Relaxed structures from a DFT study of an Al vacancy near the interface of Si3N4 on the polar faces of Al0.25Ga0.75N

They can include metastable forms and reference structures, such as a clean host or a free molecule. Learned potentials proposed many of the starting structures, and made any amorphous part.

A periodic cell (Al19Ga55H21N146Si50, charge -3), relaxed in r2SCAN:
291
Lattice="11.4786 0 0 -0.4415 11.4701 0 -0.3003 -0.2072 23.7841" pbc="T T T"
H 7.317 10.327 0.023
N 10.195 1.175 0.454
N 0.022 6.653 0.501
N 9.167 4.42 0.669
N 6.116 5.027 0.743
N 7.03 1.989 0.793
N 0.605 3.471 0.834
N 2.123 8.958 0.792
N 10.572 9.685 0.838
N 4.322 11.059 0.776
N 1.645 0.427 0.947
N 3.943 2.625 0.862
N 8.317 7.374 0.931
N 5.301 8.083 0.857
N 7.49 10.434 1.01
Ga 8.773 2.505 1.239
N 3.12 5.885 1.245
Al 0.43 1.712 1.348
Ga 1.771 7.101 1.294
Ga 10.15 7.858 1.346
Al 9.266 10.98 1.321
Ga 6.542 0.293 1.416
Ga 3.368 0.935 1.448
Ga 5.667 3.179 1.394
Ga 10.99 4.853 1.395
Al 4.83 6.308 1.4
Al 0.852 10.214 1.425
Ga 7.844 5.566 1.451
Ga 3.91 9.308 1.479
Ga 7.009 8.648 1.552
Ga 3.03 5.715 3.213
N 9.239 10.938 3.241
N 0.362 1.732 3.273
N 8.816 2.513 3.261
N 10.968 4.856 3.31
N 4.97 6.349 3.315
N 1.656 7.174 3.309
N 10.096 7.847 3.304
N 0.871 10.085 3.336
N 6.539 0.202 3.374
N 3.507 0.919 3.399
N 5.705 3.316 3.361
N 7.857 5.538 3.376
N 3.907 9.296 3.411
N 6.963 8.626 3.459
Ga 1.699 0.452 3.921
Ga 10.118 1.24 3.947
Ga 7.018 2.014 3.925
Ga 0.809 3.512 3.917
N 2.598 4.031 3.89
Ga 10.562 9.646 3.929
Ga 3.94 2.73 3.953
Ga 9.228 4.286 3.954
Al 6.108 5.05 3.975
Ga -0.018 6.606 3.996
Ga 8.335 7.339 3.975
Al 5.224 8.054 4.012
Al 2.143 8.835 3.993
Ga 7.468 10.437 3.968
Ga 4.354 11.119 4.029
N 1.704 0.465 5.907
N 10.108 1.218 5.908
N 7.017 1.949 5.911
N 3.967 2.692 5.943
N 0.715 3.524 5.927
N 9.256 4.303 5.915
N 6.125 5.038 5.87
N 8.343 7.361 5.922
N 5.214 8.135 5.898
N 2.168 8.868 5.906
N 10.546 9.652 5.892
N 7.437 10.455 5.93
N -0.029 6.562 5.958
N 4.388 11.109 5.994
Ga 2.597 4.095 6.137
N 3.022 5.92 6.066
Al 6.558 0.212 6.523
Ga 8.78 2.499 6.508
Ga 5.686 3.254 6.532
Al 10.994 4.801 6.527
Ga 7.878 5.555 6.495
Ga 4.772 6.317 6.514
Al 1.736 7.101 6.511
Ga 10.124 7.869 6.528
Ga 6.982 8.643 6.497
Al 3.903 9.351 6.519
Ga 0.846 10.153 6.544
Ga 9.222 10.916 6.539
Ga 3.473 0.961 6.56
Ga 0.4 1.75 6.559
N 6.546 0.215 8.44
N 10.993 4.801 8.435
N 7.841 5.556 8.444
N 1.7 7.132 8.421
N 3.929 9.326 8.423
N 3.433 0.99 8.541
N 0.423 1.695 8.548
N 8.769 2.503 8.464
N 5.653 3.285 8.508
N 2.618 3.987 8.461
N 4.867 6.325 8.512
N 10.103 7.919 8.483
N 6.953 8.631 8.456
N 0.851 10.203 8.537
N 9.219 10.918 8.503
Ga 9.211 4.314 9.025
Al 6.118 5.036 9.049
Ga 3.02 5.789 8.982
Ga -0.04 6.61 9.03
Ga 8.317 7.362 9.009
Al 5.23 8.087 9.03
Ga 10.101 1.241 9.105
Ga 6.989 2.001 9.085
Al 3.89 2.775 9.062
Ga 0.884 3.529 9.085
Ga 2.156 8.864 9.117
Ga 7.437 10.408 9.074
Ga 4.315 11.133 9.052
Al 1.728 0.462 9.168
Ga 10.568 9.695 9.18
N 8.347 7.384 10.929
N 5.217 8.099 10.926
N 3.914 2.766 10.996
N 9.196 4.314 10.959
N 6.139 5.004 10.952
N 2.965 5.848 11.005
N -0.023 6.647 10.963
N 7.441 10.41 11.046
N 4.271 11.051 11.007
N 1.704 0.463 11.118
N 10.075 1.297 11.061
N 7.048 1.976 11.07
N 0.818 3.498 11.132
N 2.185 8.817 11.096
N 10.565 9.759 11.217
Ga 10.974 4.864 11.513
Ga 4.773 6.273 11.524
Ga 6.475 0.163 11.58
Al 0.358 1.721 11.647
Al 8.79 2.58 11.575
Ga 5.677 3.234 11.615
Ga 7.864 5.622 11.578
Ga 10.101 7.904 11.6
Ga 6.986 8.598 11.56
Al 3.933 9.273 11.605
Ga 3.501 0.983 11.683
Ga 2.605 4.072 11.741
Al 1.678 7.068 11.656
Ga 9.138 11.028 11.745
Ga 0.949 10.122 11.866
H 0.222 1.516 13.227
H 3.86 1.162 13.297
N 6.086 -0.027 13.409
N 8.939 2.946 13.387
N 4.995 6.112 13.44
N 10.789 5.202 13.452
N 8.072 5.772 13.502
N 1.391 7.151 13.542
N 9.988 7.821 13.498
N 6.976 8.28 13.452
N 2.941 4.272 13.64
N 4.054 8.693 13.56
N 5.566 3.149 13.713
N 9.008 -0.001 13.807
N 1.572 9.831 13.822
H 6.536 3.388 13.948
H -0.021 4.535 13.865
Si 9.146 4.566 13.931
Si 8.391 7.416 14.005
Si 5.482 7.614 14.033
H 4.26 9.627 13.954
Si -0.217 6.841 14.109
Si 4.543 4.655 14.19
H 0.429 2.645 14.282
Si 2.378 8.341 14.311
Si 5.539 1.321 14.395
H 9.307 10.974 14.354
Si 6.94 11.188 14.482
Si 8.814 1.721 14.561
N 0.54 3.379 14.997
N 7.224 1.387 15.116
Si 2.162 3.896 15.101
Si 0.884 10.596 15.112
N 1.506 0.799 15.369
N 10.658 10.639 15.535
N 9.196 4.318 15.6
N 3.353 2.729 15.691
N 5.68 7.652 15.748
N 8.457 7.857 15.715
N 4.631 0.446 15.759
N 10.076 1.831 15.765
N 6.577 10.179 15.786
N 4.691 4.832 15.926
N -0.392 6.79 15.864
Si 10.607 3.45 16.023
N 2.796 8.039 16.003
Si -0.12 0.801 16.135
Si 3.003 1.171 16.137
H 9.045 5.113 16.208
N 1.937 5.251 16.23
Si 7.025 8.59 16.291
Si 4.361 7.922 16.742
Si 4.521 3.341 16.82
Si 9.799 7.582 16.75
N 1.276 10.018 16.752
Si 5.255 10.864 16.777
H 6.405 2.058 16.908
Si 3.429 5.391 17.04
Si 0.49 5.746 17
Si -0.375 10.197 17.158
N 4.234 9.568 17.376
N 11.068 4.202 17.462
Si 2.499 9.157 17.455
N 5.677 2.363 17.56
H 6.817 6.038 17.674
N 2.566 1.354 17.778
N 10.29 8.914 17.792
N -0.155 0.314 17.859
N 9.397 6.428 17.939
N 4.045 6.693 17.942
N 6.826 0.126 18.029
N 3.473 3.999 18.033
N 7.072 8.771 18.001
H 2.018 0.618 18.197
N 0.602 6.745 18.43
H 8.721 2.135 18.547
Si 7.923 5.984 18.643
Si 7.353 10.367 18.734
Si 2.669 2.727 18.792
Si 10.055 3.881 18.91
Si 5.864 1.286 19.011
N 9.645 2.201 18.965
N 8.349 4.42 19.186
Si 10.568 6.507 19.228
N 2.098 8.843 19.185
Si 10.361 0.685 19.292
N 8.967 10.673 19.349
Si 10.095 9.294 19.499
Si 6.492 8.125 19.569
Si 4.27 6.264 19.672
N 4.952 -0.086 19.794
N 1.317 3.023 19.838
Si 1.599 7.259 19.794
N 3.863 2.271 19.914
N 10.935 4.971 19.92
N 5.413 4.887 19.994
N 2.562 5.855 20.124
N 7.488 6.858 20.085
N 4.885 7.915 20.113
N 6.404 2.468 20.223
N 9.885 7.767 20.162
N 6.629 9.751 20.166
Si 7.105 4.035 20.294
N 2.131 0.321 20.358
N -0.037 9.887 20.442
Si 1.712 10.064 20.437
Si 1.119 4.639 20.494
Si 4.889 3.358 20.625
Si 3.765 0.734 20.654
Si 4.763 9.735 20.66
Si 1.125 1.595 20.945
N 10.987 0.924 20.994
H -0.394 10.71 20.952
Si 8.684 7.36 21.323
N 0.689 7.352 21.39
H 0.154 8.219 21.357
N 3.124 9.867 21.528
Si 7.246 10.095 21.771
N 8.353 0.277 21.994
N 7.332 4.326 22.015
N 0.758 4.821 22.189
N 9.527 6.015 22.186
N 8.191 8.741 22.155
N 5.516 10.146 22.245
H 7.554 0.819 22.349
N 4.069 0.944 22.309
N 10.056 3.029 22.313
N 4.49 3.646 22.261
Si 9.787 1.269 22.389
N 1.676 2.293 22.412
H 5.449 6.125 22.373
Si -0.187 6.229 22.501
Si 8.944 4.378 22.686
Si 5.758 4.74 22.796
Si 4.046 10.841 22.826
Si 3.431 2.409 22.994
Si 0.395 3.346 22.968
H 5.048 7.986 23.626
H 1.907 8.784 23.558
H 10.237 9.459 23.598
H 7.954 7.309 23.705

A periodic cell (Al19Ga55H21N146Si50, charge -2, net moment 1 μB), relaxed in r2SCAN:
291
Lattice="11.4786 0 0 -0.4415 11.4701 0 -0.3003 -0.2072 23.7841" pbc="T T T"
H 7.306 10.323 0.022
N 10.195 1.173 0.455
N 0.036 6.635 0.534
N 9.162 4.414 0.674
N 3.179 6.043 0.684
N 7.029 1.984 0.798
N 0.605 3.472 0.825
N 6.1 5.022 0.767
N 2.122 8.913 0.842
N 10.571 9.677 0.832
N 4.316 11.062 0.777
N 3.94 2.636 0.852
N 8.314 7.369 0.928
N 5.276 8.052 0.909
N 1.646 0.419 0.961
N 7.484 10.425 1.01
Ga 8.774 2.499 1.229
Al 0.432 1.714 1.343
Ga 10.151 7.85 1.332
Al 9.264 10.977 1.31
Ga 6.539 0.287 1.409
Ga 3.366 0.949 1.445
Ga 5.666 3.166 1.393
Ga 10.98 4.839 1.396
Ga 7.84 5.561 1.442
Al 4.804 6.266 1.446
Ga 1.782 7.045 1.363
Al 0.85 10.202 1.42
Ga 7.005 8.64 1.543
Ga 3.908 9.323 1.485
N 9.238 10.941 3.236
N 0.366 1.749 3.277
N 8.81 2.516 3.258
N 10.963 4.857 3.315
N 4.879 6.34 3.348
N 1.713 7.141 3.342
N 10.106 7.848 3.297
N 0.867 10.08 3.334
N 6.538 0.204 3.37
N 3.502 0.945 3.403
N 5.695 3.318 3.366
N 7.839 5.548 3.373
N 3.907 9.315 3.42
N 2.599 4.06 3.517
N 6.963 8.62 3.456
Ga 1.696 0.46 3.905
Ga 10.119 1.251 3.935
Ga 7.012 2.016 3.914
Ga 3.892 2.787 3.921
Ga 0.862 3.538 3.886
Ga 9.221 4.285 3.943
Ga 3.044 5.805 3.925
Ga 10.556 9.653 3.923
Al 6.102 5.045 3.967
Ga -0.029 6.603 3.981
Ga 8.34 7.34 3.969
Al 5.228 8.081 4.003
Al 2.145 8.862 3.985
Ga 7.468 10.442 3.959
Ga 4.351 11.148 4.023
N 1.701 0.461 5.897
N 10.105 1.225 5.9
N 7.004 1.955 5.904
N 3.922 2.737 5.931
N 0.766 3.541 5.919
N 9.258 4.303 5.907
N 6.115 5.048 5.863
N 3.015 5.878 5.938
N -0.02 6.563 5.946
N 8.344 7.361 5.916
N 5.205 8.131 5.892
N 2.171 8.856 5.898
N 10.543 9.652 5.885
N 7.433 10.456 5.923
N 4.383 11.122 5.989
Al 6.556 0.215 6.52
Ga 3.467 0.97 6.541
Ga 0.396 1.75 6.539
Ga 8.772 2.5 6.502
Ga 5.674 3.254 6.515
Ga 2.577 4.042 6.452
Al 10.996 4.797 6.509
Ga 7.881 5.556 6.488
Ga 4.79 6.325 6.526
Al 1.725 7.108 6.505
Ga 10.123 7.873 6.522
Ga 6.986 8.646 6.493
Al 3.903 9.364 6.514
Ga 0.841 10.153 6.537
Ga 9.22 10.919 6.534
N 6.545 0.216 8.434
N 10.996 4.797 8.419
N 7.834 5.556 8.434
N 1.724 7.107 8.399
N 6.951 8.628 8.448
N 3.928 9.327 8.413
N 3.429 0.998 8.525
N 0.424 1.699 8.532
N 8.766 2.503 8.456
N 5.644 3.286 8.493
N 2.618 4.005 8.467
N 4.843 6.32 8.493
N 10.11 7.914 8.474
N 0.852 10.193 8.524
N 9.218 10.915 8.496
Ga 9.207 4.313 9.019
Al 6.116 5.032 9.046
Ga -0.038 6.604 9.024
Ga 8.32 7.361 9.007
Al 5.229 8.093 9.027
Ga 10.097 1.238 9.099
Ga 6.987 2 9.08
Al 3.903 2.76 9.079
Ga 0.855 3.52 9.107
Ga 3.025 5.808 9.066
Ga 2.159 8.863 9.111
Ga 7.434 10.409 9.075
Ga 4.314 11.136 9.052
Al 1.726 0.457 9.158
Ga 10.566 9.694 9.18
N 9.198 4.314 10.95
N 6.135 5.002 10.945
N 8.347 7.382 10.921
N 5.215 8.092 10.918
N 3.907 2.767 10.992
N 2.967 5.843 11.028
N -0.016 6.644 10.951
N 7.435 10.411 11.044
N 4.268 11.05 11.001
N 1.694 0.455 11.093
N 10.072 1.296 11.052
N 7.044 1.98 11.062
N 0.822 3.497 11.125
N 2.184 8.809 11.084
N 10.563 9.756 11.21
Ga 10.972 4.865 11.518
Ga 4.784 6.273 11.545
Ga 6.469 0.168 11.583
Al 0.357 1.711 11.642
Al 8.79 2.579 11.572
Ga 5.673 3.23 11.619
Ga 7.866 5.621 11.577
Ga 10.101 7.902 11.599
Ga 6.987 8.597 11.559
Al 3.932 9.271 11.604
Ga 3.484 0.973 11.696
Al 1.673 7.071 11.669
Ga 9.135 11.027 11.747
Ga 2.606 4.059 11.767
Ga 0.947 10.12 11.864
H 0.233 1.515 13.221
H 3.746 1.131 13.28
N 6.091 0.004 13.416
N 8.942 2.944 13.381
N 10.792 5.201 13.448
N 5.003 6.112 13.447
N 6.978 8.28 13.447
N 8.074 5.77 13.496
N 1.391 7.151 13.543
N 9.99 7.817 13.494
N 2.947 4.277 13.647
N 4.056 8.695 13.555
N 5.571 3.144 13.72
N 9.018 -0.004 13.801
N 1.571 9.83 13.815
H 6.543 3.393 13.938
H -0.019 4.533 13.868
Si 9.148 4.564 13.93
Si 8.393 7.415 14.006
Si 5.486 7.619 14.039
H 4.259 9.627 13.953
Si -0.216 6.84 14.114
Si 4.548 4.657 14.203
H 0.439 2.646 14.287
Si 2.38 8.342 14.314
Si 5.591 1.34 14.438
H 9.317 10.972 14.352
Si 6.952 11.185 14.483
Si 8.834 1.72 14.56
N 0.546 3.386 14.995
N 7.253 1.387 15.134
Si 2.167 3.899 15.111
Si 0.889 10.598 15.109
N 1.516 0.8 15.368
N 10.663 10.642 15.531
N 9.199 4.316 15.598
N 3.363 2.736 15.694
N 8.459 7.856 15.713
N 4.649 0.461 15.763
N 10.092 1.832 15.76
N 5.683 7.656 15.75
N 6.583 10.179 15.785
N 4.698 4.837 15.934
N -0.391 6.789 15.864
Si 10.613 3.452 16.026
N 2.8 8.04 16.001
Si -0.108 0.802 16.138
Si 3.013 1.177 16.137
H 9.041 5.107 16.208
N 1.94 5.255 16.234
Si 7.03 8.591 16.296
Si 4.364 7.925 16.746
N 1.277 10.014 16.747
Si 4.528 3.346 16.83
Si 9.799 7.581 16.752
Si 5.263 10.867 16.783
H 6.425 2.076 16.93
Si 3.431 5.395 17.048
Si 0.492 5.748 17.005
Si -0.374 10.195 17.155
N 4.235 9.573 17.374
N 11.071 4.203 17.464
Si 2.5 9.159 17.457
N 5.686 2.372 17.572
H 6.816 6.039 17.683
N 2.574 1.355 17.777
N 10.29 8.913 17.791
N -0.15 0.313 17.858
N 9.396 6.426 17.94
N 4.048 6.698 17.946
N 6.83 0.127 18.033
N 3.476 4.002 18.038
N 7.074 8.771 18.004
H 2.03 0.615 18.194
N 0.602 6.748 18.433
H 8.709 2.137 18.574
Si 7.924 5.985 18.65
Si 7.357 10.367 18.739
Si 2.673 2.726 18.794
Si 10.055 3.881 18.912
Si 5.869 1.288 19.02
N 9.646 2.201 18.961
N 8.35 4.422 19.195
Si 10.568 6.506 19.229
N 2.1 8.844 19.186
Si 10.363 0.684 19.288
N 8.971 10.672 19.349
Si 10.099 9.294 19.499
Si 6.495 8.124 19.574
Si 4.27 6.266 19.679
N 4.958 -0.087 19.8
N 1.32 3.021 19.838
Si 1.6 7.26 19.799
N 3.867 2.271 19.916
N 10.934 4.971 19.921
N 5.415 4.891 20.001
N 2.561 5.855 20.124
N 7.493 6.859 20.093
N 4.887 7.916 20.117
N 6.409 2.471 20.233
N 9.889 7.767 20.165
N 6.634 9.749 20.171
Si 7.105 4.042 20.304
N 2.133 0.319 20.355
N -0.036 9.886 20.445
Si 1.713 10.063 20.438
Si 1.12 4.639 20.492
Si 4.893 3.36 20.627
Si 3.767 0.733 20.653
Si 4.766 9.731 20.664
Si 1.127 1.593 20.941
N 10.987 0.924 20.993
H -0.393 10.709 20.953
Si 8.691 7.362 21.329
N 0.694 7.354 21.402
H 0.153 8.217 21.366
N 3.125 9.866 21.531
Si 7.248 10.092 21.775
N 8.353 0.276 21.994
N 7.327 4.338 22.029
N 0.753 4.812 22.184
N 9.538 6.022 22.207
N 8.197 8.742 22.166
H 7.549 0.826 22.319
N 4.067 0.942 22.31
N 10.048 3.028 22.315
N 4.493 3.645 22.262
N 5.518 10.141 22.254
Si 9.785 1.269 22.38
N 1.672 2.286 22.412
H 5.445 6.136 22.391
Si -0.17 6.226 22.513
Si 8.943 4.382 22.688
Si 5.742 4.749 22.806
Si 4.043 10.838 22.821
Si 3.429 2.411 22.984
Si 0.388 3.341 22.958
H 1.898 8.691 23.606
H 10.232 9.455 23.592
H 7.954 7.31 23.701
H 5.004 7.907 23.673

A periodic cell (Al19Ga55H21N146Si50, charge +3), relaxed in HSE06:
291
Lattice="11.4786 0 0 -0.4415 11.4701 0 -0.3003 -0.2072 23.7841" pbc="T T T"
H 7.296 10.31 0.009
N 10.207 1.187 0.461
N 0.058 6.603 0.575
N 9.173 4.39 0.668
N 6.092 5.014 0.734
N 6.996 1.964 0.809
N 3.829 2.696 0.798
N 0.742 3.504 0.808
N 10.573 9.662 0.825
N 4.299 11.049 0.763
N 8.298 7.363 0.914
N 5.235 8.038 0.874
N 2.11 8.819 0.946
N 1.638 0.375 1.011
Ga 2.567 4.103 1.025
N 7.473 10.411 0.998
N 3.115 5.783 1.077
Ga 8.756 2.48 1.193
Al 0.406 1.65 1.312
Ga 5.704 3.2 1.333
Ga 10.127 7.846 1.304
Al 9.254 10.954 1.286
Ga 6.539 0.253 1.392
Ga 3.375 0.861 1.384
Ga 10.932 4.865 1.354
Ga 7.825 5.566 1.421
Al 0.835 10.144 1.448
Al 4.82 6.271 1.514
Ga 1.778 6.977 1.465
Ga 6.972 8.622 1.528
Ga 3.91 9.3 1.491
N 8.824 2.507 3.232
N 9.253 10.938 3.216
N 0.385 1.759 3.252
N 5.694 3.335 3.319
N 10.955 4.853 3.287
N 5.062 6.41 3.303
N 10.096 7.852 3.282
N 6.53 0.212 3.357
N 3.505 0.937 3.356
N 7.869 5.538 3.354
N 6.974 8.668 3.444
N 3.896 9.306 3.429
N 0.875 10.031 3.36
N 1.757 6.995 3.613
Ga 1.7 0.426 3.91
Ga 10.082 1.207 3.934
Ga 7.056 1.999 3.896
Ga 9.155 4.277 3.94
Al 6.096 5.104 3.936
Ga 10.542 9.648 3.944
Ga 0.475 3.449 4.042
Ga 8.292 7.354 3.956
Al 5.248 8.062 3.98
Ga 7.471 10.451 3.954
Ga 4.381 11.091 4.029
Ga 4.202 2.517 4.057
Ga -0.189 6.599 4.055
Al 2.18 8.88 4.078
N 2.323 5.875 4.229
N 2.518 5.905 5.475
N 6.122 5.048 5.841
N 1.688 0.495 5.876
N 10.095 1.245 5.88
N 6.979 1.983 5.875
N 3.891 2.789 5.883
N 0.744 3.557 5.898
N 9.257 4.3 5.887
N 8.301 7.381 5.901
N 5.18 8.169 5.882
N 2.152 8.926 5.944
N 10.522 9.677 5.889
N 7.422 10.495 5.91
N -0.124 6.594 5.969
N 4.364 11.156 5.976
Al 6.547 0.239 6.539
Ga 8.755 2.504 6.524
Ga 2.531 4.021 6.469
Ga 7.919 5.57 6.505
Al 1.567 7.255 6.524
Ga 6.994 8.707 6.514
Ga 3.437 0.958 6.585
Ga 0.365 1.722 6.587
Ga 5.696 3.285 6.558
Al 10.947 4.831 6.566
Ga 5.097 6.436 6.593
Ga 10.043 7.929 6.571
Al 3.892 9.4 6.561
Ga 0.798 10.203 6.583
Ga 9.2 10.942 6.564
N 6.532 0.235 8.432
N 8.752 2.515 8.45
N 2.611 4.046 8.399
N 10.986 4.804 8.427
N 7.824 5.567 8.427
N 1.717 7.113 8.36
N 6.94 8.646 8.446
N 3.92 9.353 8.428
N 3.416 1.027 8.515
N 0.414 1.722 8.524
N 5.627 3.301 8.482
N 4.83 6.337 8.458
N 10.093 7.934 8.491
N 0.835 10.214 8.532
N 9.207 10.934 8.499
Ga 8.303 7.376 9.047
Ga 10.078 1.25 9.135
Ga 6.98 2.006 9.114
Al 3.895 2.781 9.104
Ga 0.839 3.535 9.143
Ga 9.19 4.317 9.056
Al 6.118 5.032 9.083
Ga 3.008 5.838 9.087
Ga -0.058 6.62 9.052
Al 5.222 8.135 9.068
Ga 2.151 8.887 9.139
Ga 7.424 10.431 9.112
Ga 4.313 11.16 9.092
Al 1.712 0.471 9.194
Ga 10.548 9.718 9.233
N 8.338 7.387 10.938
N 5.209 8.094 10.93
N 3.896 2.783 10.986
N 9.193 4.32 10.961
N 6.126 5.007 10.951
N 2.965 5.85 11.014
N -0.019 6.649 10.954
N 4.261 11.062 11.012
N 1.682 0.461 11.092
N 10.065 1.305 11.06
N 7.033 1.992 11.064
N 0.826 3.509 11.113
N 2.177 8.814 11.081
N 7.429 10.421 11.057
N 10.553 9.766 11.227
Ga 10.966 4.872 11.547
Ga 6.463 0.178 11.613
Al 8.783 2.586 11.598
Ga 7.859 5.626 11.611
Ga 4.78 6.278 11.578
Ga 10.096 7.908 11.627
Ga 6.984 8.605 11.593
Al 3.925 9.277 11.633
Ga 3.466 0.981 11.72
Al 0.352 1.718 11.66
Ga 5.662 3.233 11.653
Al 1.668 7.079 11.688
Ga 2.605 4.067 11.798
Ga 9.126 11.039 11.796
Ga 0.942 10.123 11.897
H 0.24 1.515 13.231
H 3.675 1.133 13.288
N 6.101 0.025 13.435
N 8.943 2.943 13.395
N 10.801 5.19 13.461
N 8.079 5.761 13.51
N 5.008 6.099 13.46
N 1.394 7.15 13.549
N 9.994 7.803 13.507
N 6.981 8.268 13.463
N 4.06 8.686 13.563
N 5.58 3.134 13.732
N 2.957 4.274 13.661
N 9.03 -0.003 13.811
N 1.578 9.827 13.813
H 6.551 3.389 13.945
H -0.015 4.523 13.891
Si 9.156 4.56 13.949
Si 8.398 7.403 14.024
H 4.263 9.614 13.968
Si -0.21 6.83 14.127
Si 5.49 7.608 14.056
Si 4.557 4.646 14.227
H 0.458 2.641 14.316
Si 2.385 8.338 14.324
H 9.327 10.976 14.37
Si 5.628 1.349 14.479
Si 6.964 11.184 14.499
Si 8.851 1.724 14.582
N 0.562 3.387 15.012
Si 2.182 3.895 15.132
Si 0.905 10.599 15.113
N 7.275 1.38 15.165
N 1.535 0.801 15.381
N 10.68 10.644 15.53
N 9.214 4.308 15.611
N 3.383 2.735 15.707
N 8.469 7.842 15.723
N 4.67 0.466 15.774
N 10.112 1.831 15.773
N 5.692 7.641 15.761
N 6.592 10.165 15.789
N -0.378 6.776 15.874
Si 10.629 3.451 16.036
N 4.711 4.826 15.955
N 2.812 8.037 16.009
Si -0.087 0.799 16.138
Si 3.034 1.173 16.145
H 9.045 5.092 16.225
N 1.955 5.241 16.259
Si 7.039 8.576 16.295
N 1.289 10.013 16.746
Si 4.545 3.333 16.848
Si 9.813 7.569 16.754
Si 4.376 7.919 16.753
Si 5.274 10.852 16.778
H 6.428 2.047 16.931
Si 0.5 5.737 17.011
Si 3.446 5.382 17.061
Si -0.362 10.184 17.147
Si 2.514 9.154 17.444
N 4.247 9.566 17.383
N 11.079 4.202 17.48
N 5.7 2.346 17.587
H 6.812 6.042 17.71
N 2.605 1.344 17.793
N 10.312 8.898 17.794
N -0.136 0.3 17.86
N 9.41 6.417 17.948
N 6.862 0.103 18.03
N 4.053 6.692 17.957
N 7.089 8.751 18.009
N 3.508 3.993 18.071
H 2.032 0.611 18.181
H 8.767 2.131 18.491
N 0.612 6.725 18.451
Si 7.94 5.982 18.654
Si 7.38 10.341 18.729
Si 2.676 2.719 18.794
Si 10.073 3.875 18.912
Si 5.934 1.257 19.002
N 9.653 2.194 18.985
N 8.366 4.417 19.202
Si 10.574 6.497 19.229
N 2.116 8.829 19.184
Si 10.364 0.665 19.26
N 8.986 10.652 19.358
Si 10.121 9.28 19.49
Si 6.511 8.105 19.565
Si 4.28 6.268 19.669
N 4.998 -0.08 19.807
N 1.298 3.016 19.825
Si 1.615 7.251 19.784
N 3.786 2.289 20.015
N 5.432 4.895 20.037
N 10.937 4.965 19.953
N 2.57 5.844 20.138
N 7.51 6.848 20.111
N 4.904 7.909 20.122
N 6.395 2.469 20.225
N 9.915 7.757 20.181
N 6.649 9.734 20.17
Si 7.109 4.039 20.279
N 2.147 0.293 20.355
Si 1.722 10.038 20.42
Si 1.141 4.649 20.455
N -0.018 9.866 20.454
Si 3.78 0.708 20.633
Si 4.898 3.354 20.595
Si 4.796 9.715 20.639
Si 1.135 1.573 20.881
N 10.994 0.919 20.991
H -0.375 10.678 20.967
Si 8.702 7.368 21.319
N 0.715 7.351 21.425
H 0.165 8.209 21.368
N 3.149 9.859 21.514
Si 7.27 10.064 21.762
N 8.374 0.256 22.009
N 7.35 4.313 22.024
N 0.793 4.803 22.197
N 9.561 6.022 22.24
N 8.215 8.727 22.196
H 7.557 0.824 22.25
N 4.079 0.898 22.324
Si 9.808 1.227 22.329
N 4.511 3.627 22.264
N 5.543 10.118 22.258
N 1.656 2.26 22.396
N 10.092 3.013 22.368
H 5.453 6.14 22.378
Si -0.153 6.222 22.48
Si 8.952 4.401 22.669
Si 3.441 2.368 22.827
Si 0.327 3.31 22.834
Si 5.767 4.751 22.756
Si 4.057 10.781 22.782
H 4.964 7.911 23.64
H 10.241 9.443 23.585
H 7.941 7.335 23.689
H 1.842 8.533 23.708
